{"compound": "aqueous SiH3-F + OH⁻ reaction (Si-F bond broken)", "system": "3 additional explicit water molecules, 1 M etchant, associative mechanism", "method": "LC-ωPBE-D3(BJ)/SMD//B3LYP-D4", "remark": "this method missed its lab check; rough, as its top isn't a saddle", "effective activation Gibbs energy at 25 °C (maximum rise above the lowest preceding minimum, reactants included) [kJ/mol]": 33.1, "log10 of the per-bond transition state theory rate in s⁻¹ at 25 °C in 1 M etchant": 7.0}
{"compound": "Si-C bond breaking by the HF/H3O⁺ pair in the water-solvated SiF3-CH3 cluster model of a low-dielectric-constant organosilicate", "system": "associative route in 1 M pre-associated etchant with 3 extra explicit solvent waters", "method": "LC-ωPBE-D3(BJ)/SMD//B3LYP-D4", "remark": "this method missed its lab check", "effective activation Gibbs energy at 25 °C (maximum rise above the lowest preceding minimum, reactants included) [kJ/mol]": 155.3, "base-10 logarithm of the per-bond Eyring rate in s⁻¹ at 25 °C and a pre-associated etchant concentration of 1 mol L⁻¹": -14.4}
{"compound": "the aqueous cleavage of the Si-Sn bond of SiH2(OH)-SnH3 (a cluster model of SiGeSn) by F⁻", "system": "3 further explicit waters, etchant at 1 mol/L, direct path with no adduct", "method": "LC-ωPBE-D3(BJ)/SMD//B3LYP-D4", "remark": "this method missed its lab check; a lower path may exist", "effective activation Gibbs energy at 25 °C (maximum rise above the lowest preceding minimum, reactants included) [kJ/mol]": 58.4, "log10 of the per-bond transition state theory rate in s⁻¹ at 25 °C in 1 M etchant": 2.6}
{"compound": "SiF-Si + OH⁻ reaction in water (Si–Si cleavage below the dimer, H-capped Si9 cluster of Si(100))", "system": "3 additional explicit water molecules, 1 M etchant, associative mechanism", "method": "PBE0-D3(BJ)/SMD//B3LYP-D4", "remark": "this method missed its lab check", "effective activation Gibbs energy at 25 °C (maximum rise above the lowest preceding minimum, reactants included) [kJ/mol]": 42.4, "log10 of the per-bond transition state theory rate in s⁻¹ at 25 °C in 1 M etchant": 5.4}